When orthorhombic palladium monogermanide ((001) in-plane biaxial strain of -1.2%) is calculated with PBEsol, the average DOS within approximately ±0.2 eV of the Fermi level is 0.253 states/eV per atom, the total energy per atom referenced to zero strain is 2.881 meV/atom and the average in-plane normal stress (+ tensile, − compressive) is -2.363 GPa.